polar orthorhombic (Pca21) Hf0.5Zr0.5O2 with La on 6.25% of the cation sites and W on 3.12% of the cation sites, stress-free, one quasi-random Zr15Hf14La2WO64 cell, single domain, axis 1 the long one and 3 along the polarization as counted from fluorite | r2SCAN+rVV10 (remark: not checked against measurements) | piezoelectric constant e33 -1.75 C m⁻² | piezoelectric constant e31 -2.12 C m⁻² | piezoelectric constant e32 -1.74 C m⁻² | piezoelectric constant e15 -0.29 C m⁻² | piezoelectric constant e24 0.66 C m⁻²
Be/Ge co-substituted wurtzite GaN with cation-site fractions of 12.5% Be and 12.5% Ge, 0 GPa, Ga36Be6Ge6N48 quasirandom supercell, single configuration, one polar domain | r2SCAN+rVV10 (remark: not checked against measurements) | piezoelectric constant e33 0.63 C m⁻² | piezoelectric constant e31 -0.37 C m⁻² | piezoelectric constant e15 -0.25 C m⁻² | effective piezoelectric stress coefficient e31,f of a clamped film -0.52 C m⁻²
Hf0.5Zr0.5O2 in the polar orthorhombic Pca2_1 structure with Ga replacing 3.12% and Sc replacing 3.12% of the cations, charge-balanced by vacancies on 1.56% of the O sites, at zero stress, single quasirandom Hf15Zr15GaScO63 supercell without domain walls, tensor axes: 1 long axis, 3 along P (P = 0 in fluorite) | r2SCAN meta-GGA (remark: not checked against measurements) | piezoelectric constant e33 -1.16 C m⁻² | piezoelectric constant e31 -1.69 C m⁻² | piezoelectric constant e32 -1.48 C m⁻² | piezoelectric constant e15 -0.26 C m⁻² | piezoelectric constant e24 0.72 C m⁻²
Y,V-codoped polar orthorhombic HfO2 (Pca2₁) with 3.12% Y and 3.12% V on the cation sites, at zero stress, single quasirandom Hf30YVO64 supercell without domain walls, tensor axes: 1 long axis, 3 along P (P = 0 in fluorite) | r2SCAN meta-GGA (remark: not checked against measurements) | piezoelectric constant e33 -1.53 C m⁻² | piezoelectric constant e31 -2.60 C m⁻² | piezoelectric constant e32 -1.72 C m⁻² | piezoelectric constant e15 -0.52 C m⁻² | piezoelectric constant e24 0.59 C m⁻²
Al,P-codoped polar orthorhombic Hf0.5Zr0.5O2 (Pca2₁) with 3.12% Al and 3.12% P on the cation sites, at zero stress, single quasirandom Hf15Zr15AlPO64 supercell without domain walls, tensor axes: 1 long axis, 3 along P (P = 0 in fluorite) | r2SCAN meta-GGA (remark: not checked against measurements) | piezoelectric constant e33 -1.49 C m⁻² | piezoelectric constant e31 -2.18 C m⁻² | piezoelectric constant e32 -1.65 C m⁻² | piezoelectric constant e15 -0.38 C m⁻² | piezoelectric constant e24 0.48 C m⁻²
polar orthorhombic ZrO2 with Sn substituting for 6.25% of the cations, film orientation (111), biaxial strain -2%, alloy model: one Zr30Sn2O64 SQS, domain state: single, tensor axes: 1 = long axis, 3 = P direction from the fluorite reference | DFT-LDA (remark: not checked against measurements) | piezoelectric constant e33 -2.47 C m⁻² | piezoelectric constant e31 -1.16 C m⁻² | piezoelectric constant e32 -1.93 C m⁻² | piezoelectric constant e15 -0.13 C m⁻² | piezoelectric constant e24 0.73 C m⁻²
HfO2 (polar orthorhombic Pca2₁) doped with Ba on 6.25% of the cation sublattice and charge-balanced by vacancies on 3.12% of O sites, film orientation (001), biaxial strain -2%, alloy model: one Hf30Ba2O62 SQS, domain state: single, tensor axes: 1 = long axis, 3 = P direction from the fluorite reference | DFT (PBEsol) (remark: not checked against measurements) | piezoelectric constant e33 -0.93 C m⁻² | piezoelectric constant e31 -0.91 C m⁻² | piezoelectric constant e32 -1.73 C m⁻² | piezoelectric constant e15 -0.08 C m⁻² | piezoelectric constant e24 0.58 C m⁻²
Hf0.5Zr0.5O2 in the polar orthorhombic Pca2_1 structure with La replacing 6.25% and Y replacing 6.25% of the cations, charge-balanced by vacancies on 3.12% of the O sites, at zero stress, single quasirandom Hf14Zr14La2Y2O62 supercell without domain walls, tensor axes: 1 long axis, 3 along P (P = 0 in fluorite) | DFT (PBEsol) (remark: not checked against measurements) | piezoelectric constant e33 -0.88 C m⁻² | piezoelectric constant e31 -0.48 C m⁻² | piezoelectric constant e32 -0.93 C m⁻² | piezoelectric constant e15 0.13 C m⁻² | piezoelectric constant e24 0.74 C m⁻²
anion-doped polar o-Hf0.5Zr0.5O2 with 3.12% of the anion sites occupied by N and 1.56% of the O sites vacant as charge compensation, film orientation (111), biaxial strain 0%, alloy model: one Hf16Zr16O61N2 SQS, domain state: single, tensor axes: 1 = long axis, 3 = P direction from the fluorite reference | DFT-LDA (remark: not checked against measurements) | piezoelectric constant e33 -1.27 C m⁻² | piezoelectric constant e31 -1.02 C m⁻² | piezoelectric constant e32 -1.35 C m⁻² | piezoelectric constant e15 -0.12 C m⁻² | piezoelectric constant e24 0.71 C m⁻²
Y,V-codoped polar orthorhombic HfO2 (Pca2₁) with 9.38% Y and 9.38% V on the cation sites, at zero stress, single quasirandom Hf26Y3V3O64 supercell without domain walls, tensor axes: 1 long axis, 3 along P (P = 0 in fluorite) | HSE06 hybrid DFT (remark: not checked against measurements; the polar phase is strongly distorted) | piezoelectric constant e33 -1.84 C m⁻² | piezoelectric constant e31 -3.39 C m⁻² | piezoelectric constant e32 -2.01 C m⁻² | piezoelectric constant e15 -1.01 C m⁻² | piezoelectric constant e24 0.44 C m⁻²
wurtzite Zn0.67Mg0.33O with Si on 4.17% of the cation sites and compensating vacancies on 4.17% of the cation sites, stress-free, one quasi-random Zn28Mg16Si2O48 cell, single domain | r2SCAN+rVV10 (remark: not checked against measurements) | piezoelectric constant e33 1.51 C m⁻² | piezoelectric constant e31 -0.55 C m⁻² | piezoelectric constant e15 -0.44 C m⁻² | effective piezoelectric stress coefficient e31,f of a clamped film -1.41 C m⁻²
wurtzite ZnS with Cd on 8.33% of the cation sites, stress-free, one quasi-random Zn44Cd4S48 cell, single domain | HSE06 hybrid DFT (remark: not checked against measurements) | piezoelectric constant e33 0.18 C m⁻² | piezoelectric constant e31 -0.14 C m⁻² | piezoelectric constant e15 -0.10 C m⁻² | effective piezoelectric stress coefficient e31,f of a clamped film -0.20 C m⁻²